Computed values

formula	symmetry	case	theory	minimum O-Mo distance [Å]
Mo	Im3̄m	Si_Mo + O_i defect complex, supercell of 108 sites, pair distance 3.30 Å, 2 shared host neighbours, O with 4 neighbouring Mo	r²SCAN	1.94